DFT results

According to r²SCAN+rVV10, a surface N atom (bonded to 2 Si, and to Si of the adsorbate; 0.2 Å below the adsorbate-free surface's top heavy atom) beside the adsorbed product of the step SiCl3* → SiCl2* + Cl* (earlier: Si2Cl6 dissociates at its bond to SiCl3; SiCl3 = trichlorosilyl) on adsorbate-free β-Si3N4(0001) (surface coverage 0.67 nm⁻²) (remark: the surface is metastable, as it has a lower form; the product may have lower forms) has a shortest N–Si bond length of 1.68 Å, a longest N–Si bond length of 1.76 Å and a bond length between surface N and adsorbate Si of 1.99 Å.